First-principles data

amorphous Al2O3 with 7.2 OH/nm², MoCl5 adsorbed on a full inhibitor layer of ethanethiol (bound by EtSH + OH* → C2H5S* + H2O; 4.5 per nm²), surface cell area 1.11 nm², p = 10 Pa; transition-state theory on r²SCAN+rVV10 (remark: not checked against measurements; one patch of a glass that a learned potential made; the slab has a lower form; with estimated vibrations); log10 θ_mol,eq (fractional, non-reactive) at 400 °C: -7.2
clean W(110), HfI4 adsorbed on a full inhibitor layer of butanal (bound by butanal → C4H7O* + ½ H2; 4.0 per nm²), surface cell area 1.48 nm², p = 10 Pa; transition-state theory on r²SCAN+rVV10 (remark: not checked against measurements; with estimated vibrations); log10 θ_mol,eq (fractional, non-reactive) at 250 °C: -11.1
amorphous Ta2O5 with 4.7 OH/nm², tetrakis(dimethylamido)hafnium adsorbed on a full inhibitor layer of bis(dimethylamino)dimethylsilane (bound by SiMe2(NMe2)2 + H* → SiC4H12N* + C2H7N; 3.1 per nm²), less one molecule per cell,, surface cell area 1.27 nm², p = 10 Pa; transition-state theory on rev-vdW-DF2//r²SCAN+rVV10 (remark: not checked against measurements; one patch of a glass that a learned potential made; the slab has a lower form; with estimated vibrations); log10 θ_mol,eq (fractional, non-reactive) at 250 °C: -9.9
bare (001) face of TiSi2 in the C54 structure (Strukturbericht notation), tetrakis(dimethylamido)hafnium adsorbed on a full inhibitor layer of butylphosphonic acid (bound by BuPO3H2 → PC4H10O3* + H*; 3.8 per nm²), less one molecule per cell,, surface cell area 1.57 nm², p = 10 Pa; transition-state theory on optB88-vdW//r²SCAN+rVV10 (remark: not checked against measurements; the slab has a lower form; with estimated vibrations); log10 θ_mol,eq (fractional, non-reactive) at 250 °C: -5.1